Simulation summary

- yttrium iron garnet (Y₃Fe₅O₁₂): r2SCAN+U bulk modulus B0 165 GPa [measured: bulk modulus = 161.5 GPa (garnet, single crystal, 296 K, from single-crystal stiffnesses)]